formula & space group & case & theory & remark & result \\
\hline
amorphous InGa3Zn2O8 capped with amorphous HfO2 & - & O atom (bonded to 3 Hf at 2.01 to 2.16 Å; 5.9 Å into the amorphous HfO2 from the interface) in a stack & PBEsol ΔSCF on HSE06 geometries & atoms' shifts narrowly missed their lab check; one small model of the interface & O 1s XPS peak shift towards higher binding energy from the average position inside the amorphous HfO2 0.33 eV; initial-state component of the oxygen 1s chemical shift from the mean peak position inside the amorphous HfO2 0.26 eV; final-state contribution to the O 1s core-level shift relative to the mean line inside the amorphous HfO2 0.07 eV \\
Ti3AlC(001)/m-HfO2(001)/Ti3AlC(001) MIM structure & - & O atom (bonded to 1 Al at 1.90 Å and 2 Hf at 2.00 to 2.12 Å; 2.7 Å from the defect's centre; 1.9 Å into the monoclinic HfO2(001) from the electrode's outer plane) at a Ti vacancy (in the electrode's outer plane) in a stack & PBEsol ΔSCF on r2SCAN geometries & atoms' shifts narrowly missed their lab check; one small model of the interface; atoms move off their sites; the stack's own moments are left out; the shift's zero is unsure by a few tenths of an eV & BE(O 1s) − mean BE(O 1s in defect-free monoclinic HfO2(001), 3–5.5 Å from the metal) -0.40 eV; O 1s ΔBE, initial-state part (ref. mean line 3–5.5 Å from the metal in defect-free m-HfO2(001)) -0.08 eV; final-state relaxation contribution to the O 1s binding energy shift relative to the average for atoms 3 to 5.5 Å from the metal in pristine monoclinic HfO2(001) -0.32 eV \\
monoclinic HfO2 & P21/c & Ba on Hf's site next to Sr on Hf's site, charge -2, on the O site with 3 Hf at 2.04 to 2.14 Å, atom: O with 1 O at 1.48 Å, 1 Hf at 2.09 Å, 1 Ba at 2.62 Å and 1 Sr at 2.88 Å, part of the defect & HSE06 ΔSCF on r2SCAN geometries & such values missed their lab check & O 1s core-level binding energy shift relative to the average over O sites in the perfect crystal 2.06 eV \\
amorphous In-Ga-Zn oxide (In:Ga:Zn = 2:1:1) & - & hydroxyl's O at interstitial H (charge +1) & LAK ΔSCF on r2SCAN geometries & a learned potential made the glass; without the cell's charged background, about 0.2 eV higher per unit of positive charge; some sites aren't minima in HSE06; some sites include a lasting rearrangement of the glass & mean O 1s binding-energy shift of the 3 sites coordinated by 1 In and 2 Zn, referenced to the mean for O in the defect-free film 1.61 eV \\
β-Si3N4(0001) with 6.0 NH2 and 6.0 NH per nm² & - & O atom (in a molecule with no bond to the surface; bonded to H and C; donating an H bond to O) of intact adsorbed 2,2,6,6-tetramethyl-3,5-heptanedione (enol), coverage 0.67 per nm² & HSE06 ΔSCF on r2SCAN+rVV10 geometries & not checked against measurements & core-level O 1s binding-energy shift (relative to O bonded to H and C in gaseous Hthd) -0.65 eV \\
OH-terminated α-cristobalite SiO2(101) bearing 4.9 single Si–OH groups per square nanometer & - & O atom (in C9H17N2O3Zr; bonded to O and C; accepting an H bond from O) of the adsorbed product of the step O-Zr(C5H5)(NMe2)2* + O3 → O-Zr(C5H5)(NMe2)(NMeCH2-OOOH)* (earlier: ZrCp(NMe2)3 binds at O-H and loses NMe2 as HNMe2), θ = 0.61 nm⁻² & PBEsol ΔSCF on r2SCAN+rVV10 geometries & not checked against measurements; the product may have lower forms; less sure, as electrons probably drifted into a level that the hole pulls down & BE(O 1s) − BE(O 1s, O bonded to O in O3 gas) -2.59 eV \\
(0001)-oriented wurtzite-phase ZnO, surface-hydroxylated to 5.6 bridging OH groups/nm² & - & O atom (in CH4GaO; bonded to H and Ga, and to Zn of the surface) of the adsorbed product of the step O-GaMe2* + H2O → O-GaMe(OH)* + CH4 (earlier: GaMe3 binds at O-H and loses Me as CH4), θ = 0.92 nm⁻² & PBEsol ΔSCF on r2SCAN+rVV10 geometries & not checked against measurements; the slab has an unscreened polarization field; the product may have lower forms & ΔEB(O 1s) relative to O bound to 2 H in H2O(g) -4.85 eV \\
amorphous In-Ga-Zn oxide (In:Ga:Zn = 1:3:2) & - & O atom (of a hydroxyl; neighbours Zn at 2.08 Å (which has 4 O), Zn at 2.08 Å (4 O), In at 2.17 Å (6 O); H at 0.987 Å; 0.99 Å from the defect) at interstitial H (charge +1; as a hydroxyl; nearest metals Zn at 2.5 Å, Zn at 2.5 Å, In at 2.6 Å, In at 2.7 Å and In at 2.8 Å) & HSE06 ΔSCF on r2SCAN geometries & a learned potential made the glass; without the cell's charged background, about 0.2 eV higher per unit of positive charge & O 1s BE shift vs. mean O BE of the defect-free film 1.68 eV \\
amorphous In-Zn oxide (In:Zn = 2:1) & - & O atom (neighbours In at 2.12 Å (which has 5 O), In at 2.13 Å (5 O), In at 2.18 Å (5 O)), defect-free, quenched sample 5 & HSE06 ΔSCF on r2SCAN geometries & not checked against measurements; a learned potential made the glass & O 1s BE shift vs. mean O BE of the defect-free film 0.21 eV \\
amorphous In-Ga-Zn oxide (In:Ga:Zn = 5:1:6) & - & O atom (neighbours Zn at 1.95 Å (which has 4 O), Zn at 1.97 Å (4 O), Zn at 1.97 Å (4 O), Zn at 2.13 Å (4 O); 2.77 Å from the defect) at interstitial H (charge -1; as H on metal; nearest metals Zn at 1.7 Å, Zn at 1.8 Å, Zn at 2.9 Å, Zn at 2.9 Å and In at 3.1 Å) & LAK ΔSCF on r2SCAN geometries & not checked against measurements; a learned potential made the glass; usually not the lowest form at this charge; without the cell's charged background, about 0.2 eV higher per unit of positive charge & O 1s BE shift vs. mean O BE of the defect-free film 0.00 eV \\
hydroxylated monoclinic ZrO2(-111), with 4.5 bridging OH per nm² & - & O atom (bonded to H and C, and to Zr of the surface; donating an H bond to O) of intact adsorbed BuOH, coverage 0.75 per nm² & r2SCAN ΔSCF on r2SCAN+rVV10 geometries & not checked against measurements; a bond of the surface opens & core-level O 1s binding-energy shift (relative to O bonded to H and C in gaseous BuOH) -1.51 eV; initial-state part of the O 1s shift (relative to O bonded to H and C in gaseous BuOH) 0.71 eV; final-state (screening) part of the O 1s shift (relative to O bonded to H and C in gaseous BuOH) -2.22 eV \\
SiO2/GaN stack with interfaces on the polar GaN faces & - & added O atom (bonded to 3 Ga at 1.88 to 1.89 Å; 1.1 Å into the GaN from the interface at the N face (000-1) of GaN) at an N dangling bond (backed by three Ga) with O in place of the N (charge 0; 1.1 Å into the GaN from the interface at the N face (000-1) of GaN) in a stack & HSE06 ΔSCF & atoms' shifts narrowly missed their lab check; one small model of the interface; includes this model's interface dipole & ΔBE(O 1s) vs. the interior mean of defect-free amorphous SiO2 -0.54 eV \\